Calculated properties

We ran r2SCAN on the (21-30) Ge1 N3 Sc4 surface (P6_3/mmc) (remark: on (21−30), with the saddle 0.18 eV below the gas) and found that its activation barrier Ea for dissociative adsorption of H2(g) calculated with the r2SCAN functional is 0 eV.
We ran r2SCAN on the (1 0 2) chalcopyrite ZnSiAs2 surface (remark: on (102), nearest to As and Si) and found that its activation barrier Ea for dissociative adsorption of H2(g) calculated with the r2SCAN functional is 0.273 eV, its dissociation barrier of adsorbed H2 (r2SCAN) is 0.32 eV and its transition-state energy ETS for dissociative adsorption of H2 (r²SCAN) is 0.27 eV.
We ran r2SCAN on the (1 0 0) C1 Ru3 Zr1 surface (Pm-3m) (remark: on the Ru2C side of (100), with the saddle 0.08 eV below the gas) and found that its activation barrier Ea for dissociative adsorption of H2(g) calculated with the r2SCAN functional is 0 eV.
We ran r2SCAN on the (1 1 1) Co7 Ge6 Zr4 surface (Im-3m) (remark: on the Co side of (111), with the saddle 0.31 eV below the gas) and found that its activation barrier Ea for dissociative adsorption of H2(g) calculated with the r2SCAN functional is 0 eV.
When the (11-20) ordered In0.5Al0.5As surface (R3m) is calculated with r2SCAN (remark: on (11−20), next to As and In), the activation barrier Ea for dissociative adsorption of H2(g) calculated with the r2SCAN functional is 0.896 eV, the r²SCAN co-adsorption energy of adjacent H2 fragments is 0.06 eV and the transition-state energy ETS for dissociative adsorption of H2 (r²SCAN) is 0.90 eV.
When the (001) surface of Pr2Mo4O15 (P-1) is calculated with r2SCAN (remark: on (001), next to O and Pr), the activation barrier Ea for dissociative adsorption of H2(g) calculated with the r2SCAN functional is 1.504 eV, the dissociation barrier of adsorbed H2 (r2SCAN) is 1.66 eV and the transition-state energy ETS for dissociative adsorption of H2 (r²SCAN) is 1.50 eV.
When the (1 1 0) CsCl-type YRh surface is calculated with the study of a molecule's splitting in DFT (r2SCAN, on a path from the gas that only a learned potential relaxed) (remark: on (110)), the activation barrier Ea for dissociative adsorption of H2(g) calculated with the r2SCAN functional is 0 eV.
We ran r2SCAN on the (0001) Al8 C7 Zr1 surface (R-3m) (remark: on the second side of (0001), next to Al and C) and found that its activation barrier Ea for dissociative adsorption of H2(g) calculated with the r2SCAN functional is 0.794 eV, its r²SCAN co-adsorption energy of adjacent H2 fragments is 0.29 eV and its transition-state energy ETS for dissociative adsorption of H2 (r²SCAN) is 0.79 eV.
When the (1 1 3) Ag8 In3 surface (C2/m) is calculated with r2SCAN (remark: on (113), nearest to Ag), the activation barrier Ea for dissociative adsorption of H2(g) calculated with the r2SCAN functional is 1.128 eV, the r²SCAN co-adsorption energy of adjacent H2 fragments is 0.67 eV and the transition-state energy ETS for dissociative adsorption of H2 (r²SCAN) is 1.13 eV.
When the (0001) Al1 N3 Y4 surface (P6_3/mmc) is calculated with r2SCAN (remark: on the Y side of (0001), next to Y), the activation barrier Ea for dissociative adsorption of H2(g) calculated with the r2SCAN functional is 0.06 eV, the r²SCAN co-adsorption energy of adjacent H2 fragments is -2.48 eV and the transition-state energy ETS for dissociative adsorption of H2 (r²SCAN) is 0.06 eV.
When the (010) surface of ZnBe2Te3 (Cc) is calculated with r2SCAN (remark: on (010), next to Te and Zn), the activation barrier Ea for dissociative adsorption of H2(g) calculated with the r2SCAN functional is 1.209 eV, the r²SCAN co-adsorption energy of adjacent H2 fragments is 1.09 eV and the transition-state energy ETS for dissociative adsorption of H2 (r²SCAN) is 1.21 eV.
When the (001) surface of Mn7InN2 (P4/mmm) is calculated with r2SCAN (remark: on the Mn2N side of (001), next to Mn), the activation barrier Ea for dissociative adsorption of H2(g) calculated with the r2SCAN functional is 0.61 eV, the r²SCAN co-adsorption energy of adjacent H2 fragments is 0.13 eV and the transition-state energy ETS for dissociative adsorption of H2 (r²SCAN) is 0.61 eV.
We ran r2SCAN on the (10-10) Pb3 Sn1 Zr5 surface (P6_3/mcm) (remark: on (10−10), with the saddle 0.20 eV below the gas) and found that its activation barrier Ea for dissociative adsorption of H2(g) calculated with the r2SCAN functional is 0 eV.
We ran r2SCAN on the (1 0 0) perovskite Ti3AlC surface (remark: on the TiAl side of (100), with the saddle 0.17 eV below the gas) and found that its activation barrier Ea for dissociative adsorption of H2(g) calculated with the r2SCAN functional is 0 eV.
When the (1 1 0) ordered AgGa0.5Al0.5Te2 surface (I-4) is calculated with r2SCAN (remark: on (110), next to Ga and Te), the activation barrier Ea for dissociative adsorption of H2(g) calculated with the r2SCAN functional is 0.903 eV, the r²SCAN co-adsorption energy of adjacent H2 fragments is 0.53 eV and the transition-state energy ETS for dissociative adsorption of H2 (r²SCAN) is 0.90 eV.
When the (0 6 1) Hf3 O1 Zr6 surface (Cmc2_1) is calculated with r2SCAN (remark: on the Hf3Zr6O side of (061), with the saddle 0.46 eV below the gas), the activation barrier Ea for dissociative adsorption of H2(g) calculated with the r2SCAN functional is 0 eV.
When the (11-20) surface of WC-type VN (P-6m2) is calculated with the study of a molecule's splitting in DFT (r2SCAN, on a path from the gas that only a learned potential relaxed) (remark: on (11−20)), the activation barrier Ea for dissociative adsorption of H2(g) calculated with the r2SCAN functional is 0 eV.
When the (1 0 1) Ge5 Ru3 Y2 surface (Ibam) is calculated with the study of a molecule's splitting in DFT (r2SCAN, on a path from the gas that only a learned potential relaxed) (remark: on (101)), the activation barrier Ea for dissociative adsorption of H2(g) calculated with the r2SCAN functional is 0 eV.
When the (0 1 0) Be1 Cd1 Te2 surface (Pna2_1) is calculated with r2SCAN (remark: on (010), nearest to Be and Te), the activation barrier Ea for dissociative adsorption of H2(g) calculated with the r2SCAN functional is 1.24 eV, the r²SCAN co-adsorption energy of adjacent H2 fragments is 1.11 eV and the transition-state energy ETS for dissociative adsorption of H2 (r²SCAN) is 1.24 eV.
When the (1 1 2) Ni7 Sc3 Si4 surface (C2/m) is calculated with r2SCAN (remark: on (112), with the saddle 0.15 eV below the gas), the activation barrier Ea for dissociative adsorption of H2(g) calculated with the r2SCAN functional is 0 eV.
We ran r2SCAN on the (0 1 0) Cu1 Sb3 Sn2 surface (Cc) (remark: on (010), next to Sb and Sn) and found that its activation barrier Ea for dissociative adsorption of H2(g) calculated with the r2SCAN functional is 0.625 eV, its transition-state energy ETS for dissociative adsorption of H2 (r²SCAN) is 0.62 eV and its r²SCAN co-adsorption energy of adjacent H2 fragments is -0.33 eV.
When the (1 3 1) C3 Sc1 Ta2 surface (C2/m) is calculated with r2SCAN (remark: on (131), next to C and Ta), the activation barrier Ea for dissociative adsorption of H2(g) calculated with the r2SCAN functional is 0.38 eV, the dissociation barrier of adsorbed H2 (r2SCAN) is 0.53 eV, the transition-state energy ETS for dissociative adsorption of H2 (r²SCAN) is 0.38 eV and the r²SCAN co-adsorption energy of adjacent H2 fragments is -0.02 eV.
We ran r2SCAN on the (11-20) surface of α-LiGaO2 (R-3m) (remark: on (11−20), next to Ga, Li and O) and found that its activation barrier Ea for dissociative adsorption of H2(g) calculated with the r2SCAN functional is 0.204 eV, its dissociation barrier of adsorbed H2 (r2SCAN) is 0.38 eV and its transition-state energy ETS for dissociative adsorption of H2 (r²SCAN) is 0.20 eV.
We ran r2SCAN on the (1 1 1) CrB-type YGe surface (Cmcm) (remark: on (111), next to Ge and Y) and found that its activation barrier Ea for dissociative adsorption of H2(g) calculated with the r2SCAN functional is 0.217 eV, its dissociation barrier of adsorbed H2 (r2SCAN) is 0.44 eV, its transition-state energy ETS for dissociative adsorption of H2 (r²SCAN) is 0.22 eV and its r²SCAN co-adsorption energy of adjacent H2 fragments is -0.26 eV.
We ran r2SCAN on the (1 0 0) Hg1 In3 Ir1 surface (Pm-3m) (remark: on the IrIn2 side of (100), nearest to Ir) and found that its activation barrier Ea for dissociative adsorption of H2(g) calculated with the r2SCAN functional is 0.03 eV and its transition-state energy ETS for dissociative adsorption of H2 (r²SCAN) is 0.03 eV.
We ran the study of a molecule's splitting in DFT (r2SCAN, on a path from the gas that only a learned potential relaxed) on the (0001) surface of Sc9Al3N2 (P-3m1) (remark: on (0001)) and found that its activation barrier Ea for dissociative adsorption of H2(g) calculated with the r2SCAN functional is 0 eV.
We ran r2SCAN on the (001) surface of SrSc4Pd5 (P4/mmm) (remark: on (001), nearest to Pd and Sr) and found that its activation barrier Ea for dissociative adsorption of H2(g) calculated with the r2SCAN functional is 0.115 eV and its transition-state energy ETS for dissociative adsorption of H2 (r²SCAN) is 0.12 eV.
We ran r2SCAN on the (0001) Cr1 Mn3 S6 surface (R-3) (remark: on (0001), next to S) and found that its activation barrier Ea for dissociative adsorption of H2(g) calculated with the r2SCAN functional is 0.656 eV, its transition-state energy ETS for dissociative adsorption of H2 (r²SCAN) is 0.66 eV and its r²SCAN co-adsorption energy of adjacent H2 fragments is -1.41 eV.
When the (1 1 2) CuAu-type In0.5Ga0.5As surface is calculated with r2SCAN (remark: on (112), next to As and Ga), the activation barrier Ea for dissociative adsorption of H2(g) calculated with the r2SCAN functional is 0.89 eV, the r²SCAN co-adsorption energy of adjacent H2 fragments is -0.08 eV and the transition-state energy ETS for dissociative adsorption of H2 (r²SCAN) is 0.89 eV.
When the (101) surface of ZrMnSi2 (Immm) is calculated with r2SCAN (remark: on (101), with the saddle 0.24 eV below the gas), the activation barrier Ea for dissociative adsorption of H2(g) calculated with the r2SCAN functional is 0 eV.
We ran r2SCAN on the (1 0 0) Au1 Cd1 Cu1 S2 Se2 Si1 surface (P2_1) (remark: on (100), next to Au) and found that its activation barrier Ea for dissociative adsorption of H2(g) calculated with the r2SCAN functional is 0.849 eV, its r²SCAN co-adsorption energy of adjacent H2 fragments is 0.57 eV and its transition-state energy ETS for dissociative adsorption of H2 (r²SCAN) is 0.85 eV.
We ran r2SCAN on the (1 0 0) Ag2 Ge1 Hg1 Se2 Te2 surface (C2) (remark: on (100), next to Ag and Se) and found that its activation barrier Ea for dissociative adsorption of H2(g) calculated with the r2SCAN functional is 1.568 eV, its r²SCAN co-adsorption energy of adjacent H2 fragments is 1.45 eV and its transition-state energy ETS for dissociative adsorption of H2 (r²SCAN) is 1.57 eV.